Computed values

Compound, Case, Functional, Mo(central)–O(leaving) Wiberg index, IAO charge on the central Mo atom [e], Leaving O atom charge (IAO) [e]
"MoO2(OH)-OMoO2OH + H2O2 (aq), TS3 of Mo-O cleavage, MoO3 cluster model, O-O bond of H2O2 preserved", "3 further explicit waters, etchant at 1 mol/L, a path on which the metal first binds the new group; at this point: H transfer", ωB97M-V/SMD//B3LYP-D4, 0.72, 1.90, -0.86